SrMnSi in No. 129 was studied in r²SCAN, where its volume per atom equals 23.5 A^3/atom.
CaNi6Be6 in No. 139 was studied in r²SCAN, where its E_form equals -0.31 eV per atom.
Within r²SCAN, Li5NdCu2 in No. 65 is found to have an E_form of -0.04 eV per atom.
Ba3SiO5 in No. 215 was studied in HSE, where its E_form equals -2.91 eV per atom.
Within r²SCAN+rVV10, K4PdP2S8 in No. 2 is found to have a theoretical E_gap of 1.90 eV.
Li2ZrBr6 in No. 163 was studied in r²SCAN, where its theoretical E_gap equals 2.93 eV.
Within r²SCAN+rVV10, NaI·H2O in Pmma is found to have an elastic shear modulus of 8 GPa and a Young's modulus (Y) of 21 GPa.
CaSiO3 in I4/mcm was studied in r²SCAN, where its magnetization M equals 0.00 Bohr magnetons per atom.
As measured, LuAgSe2 (orthorhombic, AgErSe2 type, P212121) has a density of 7.64 g/cm³ (X-ray density). Within r²SCAN+D4, LuAgSe2 in No. 113 is found to have a density ρ of 7.89 g/cc and an energy relative to competing phases of 4 meV/atom.
ReF4 in No. 87 was studied in r²SCAN, where its E_form equals -2.18 eV per atom.
Within PBEsol+U+V (U and V by linear response), Ag2XeF6 in No. 64 (element: Ag) is found to have a PBEsol+U+V max. site moment of 0.55 μB.
As measured, AlP (F-43m) has a smallest direct gap of 3.6 eV (298 K, at zone centre). As measured, AlP (cubic, F-43m) has a density of 2.4 g/cm³ (300 K). Within r²SCANh, AlP in No. 61 is found to have a theoretical direct band gap of 3.12 eV and a density ρ of 2.25 g/cc.
K2Cu2TiSe4 in No. 16 was studied in HSE, where its theoretical direct band gap equals 2.19 eV.
In experiments on AlP3O9 (amorphous), the refractive index is 1.531 (at 546.1 nm). C-type AlP3O9 was studied in r²SCAN, of the electrons alone, at long wavelengths, where its index of refraction (n) equals 1.601 and its double refraction equals 0.013.
Within r²SCAN, LaCu4Mn3O12 in No. 204 is found to have a highest magnetic moment on any atom of 3.22 μB, a net magnetization of 0.00 T and a ferromagnetic stabilization energy relative to the lowest competing magnetic order of -58 meV per magnetic atom.
RbLaTiO4 in No. 129 was studied in HSE, where its theoretical E_gap equals 4.06 eV.
Within r²SCAN, NaPN2 in No. 166 is found to have an E_form of -0.34 eV per atom.
BiUSe in P4/nmm was studied in r²SCAN, where its volume per atom equals 28.2 A^3/atom.
BaAs3 in No. 12 was studied in GGA-PBE, where its density ρ equals 5.31 g/cc, its energy relative to competing phases equals -16 meV/atom, its cohesive energy equals 3.34 eV per atom and its density of states at the Fermi energy equals 0.09 per eV per atom.
TiPtSb in No. 216 was studied in r²SCAN, where its E_form equals -0.74 eV per atom.
BaAg2GeSe4 in No. 23 was studied in r²SCAN+rVV10, where its magnetization M equals 0.00 Bohr magnetons per atom.
Within r²SCAN+rVV10, TaBr4 in No. 12 is found to have a volume per atom of 28.6 A^3/atom.
CsCuTiSe3 in No. 63 was studied in r²SCAN+rVV10, where its E_form equals -1.15 eV per atom.
LiWO2 in No. 2 was studied in HSE, where its theoretical direct band gap equals 1.74 eV.